Computed values

Formula	Symmetry	Method	Result
Cr2MnO6Sn	R3, #146	r2SCAN+U	elastic constant (C11) 340 GPa; elastic constant (C12) 158 GPa; elastic constant (C13) 134 GPa; elastic constant (C33) 267 GPa; elastic constant (C44) 101 GPa; elastic constant (C14) -3.7 GPa
Au3IrSn4Sr2	P-4m2, #115	r²SCAN	volume 24.4 Å³/atom